Computed values

When a 2-atom Zn cluster on β-Si3N4(10-10) with 4.5 NH2 and 4.5 NH per nm² (unreacted with the surface) is calculated with r²SCAN+rVV10 (remark: this method missed its lab check), the energy difference between heaped or upright and flat-lying structures (former minus latter) is 0.16 eV. When an adsorbed bismuth cluster of 5 atoms on clean GaAs(110) (unreacted adsorbed state) is calculated with rev-vdW-DF2 (remark: the same calculation in r2SCAN+rVV10 missed its lab check; the flat form isn't level), the energy difference between heaped or upright and flat-lying structures (former minus latter) is -0.17 eV. We ran RPBE on an adsorbed rhenium cluster of 5 atoms on clean TaC(100) (unreacted adsorbed state) (remark: the same calculation in r2SCAN+rVV10 missed its lab check) and found that its energy difference between heaped or upright and flat-lying structures (former minus latter) is -0.81 eV. When an adsorbed zinc cluster of 5 atoms on clean ZrN(100) (unreacted adsorbed state) is calculated with r²SCAN+rVV10 (remark: this method missed its lab check; a larger cell may hold a lower, longer shape; the program warned about an electronic state), the energy difference between heaped or upright and flat-lying structures (former minus latter) is 0.42 eV. We ran r²SCAN+rVV10 on Re_2 on α-cristobalite SiO2(101) with 4.9 F/nm² (unreacted adsorbed state) (remark: this method missed its lab check; may include a change of the surface itself; rests on an intact structure that is metastable against reacting with the surface) and found that its energy difference between heaped or upright and flat-lying structures (former minus latter) is -0.08 eV. We ran HSE06+D3(BJ)//r²SCAN+rVV10 on Zn 6-mer on monolayer hexagonal BN (unreacted adsorbed state) (remark: the same calculation in r2SCAN+rVV10 missed its lab check; a larger cell may hold a lower, longer shape) and found that its energy difference between heaped or upright and flat-lying structures (former minus latter) is -0.16 eV. We ran r²SCAN+rVV10 on a 5-atom Nb cluster on bare wurtzite ZnO(10-10) (unreacted with the surface) (remark: this method missed its lab check; a larger cell may hold a lower, longer shape; rests on an intact structure that is metastable against reacting with the surface; the flat form isn't level) and found that its energy difference between heaped or upright and flat-lying structures (former minus latter) is 0.07 eV. When Pt_2 cluster on 1L-MoTe2 (unreacted adsorbed state) is calculated with HSE06+D3(BJ)//r²SCAN+rVV10 (remark: the same calculation in r2SCAN+rVV10 missed its lab check), the energy difference between heaped or upright and flat-lying structures (former minus latter) is 1.46 eV.